Formula & Symmetry & System & Theory & Remark & Surface energy [J/m²] \\
\hline
Ba$_{4}$La$_{2}$Cu$_{4}$Ta$_{2}$O$_{17}$ & P4/mmm & (113) slab & r2SCAN meta-GGA & - & 1.1 \\
COS & R3m & (10$\bar{1}$0) slab & r²SCAN+rVV10 & - & 0.1 \\
TlInSe$_{2}$ & C2/c & (111) slab & r²SCAN+rVV10 & - & 0.4 \\
Hf$_{2}$ZrTa$_{2}$FeOs$_{6}$Ir$_{3}$Al$_{5}$ & P1 & (100) slab, ISPIN = 1 & r2SCAN meta-GGA & may be polar & 2.9 \\
PtGa$_{3}$ & Cmcm & (021) slab & r2SCAN meta-GGA & - & 0.6 \\
La$_{2}$(O$_{2}$)$_{3}$ & R$\bar{3}$c & (01$\bar{1}$2) slab & r2SCAN meta-GGA & - & 0.8 \\
ZnSnN$_{2}$ & P31m & (21$\bar{3}$0) slab & r²SCAN+rVV10 & - & 1.6 \\
Li$_{3}$TlCd$_{6}$In$_{2}$Te$_{4}$Se$_{8}$ & P$\bar{4}$ & (110) slab & r²SCAN+rVV10 & - & 0.5 \\
CuMg(OH)$_{4}$ & C2/c & (101) slab & r²SCAN+U+rVV10 & - & 0.5 \\
AcTaO$_{4}$ & P2$_{1}$/c & (012) slab & r2SCAN meta-GGA & - & 0.9 \\
(CO$_{2}$)(TeF$_{6}$)$_{2}$ & C2/m & (111) slab & r²SCAN+rVV10 & - & 0.1 \\
CrW$_{2}$N$_{3}$ & Cmcm & (023) slab & r2SCAN meta-GGA & perhaps lowered by a distortion & 1.9 \\
SnGe$_{7}$ & P$\bar{4}$3m & (311) slab & r2SCAN meta-GGA & - & 1.0 \\
La2OS & R-3m & (10-14) surface & r2SCAN meta-GGA & - & 0.8 \\
Li3Ga5N6 & Cm & (11-1) surface & r2SCAN meta-GGA & may be polar & 1.6 \\
NaAlSnP$_{2}$ & R3m & (10$\bar{1}$1) slab & r²SCAN+rVV10 & may be polar & 0.8 \\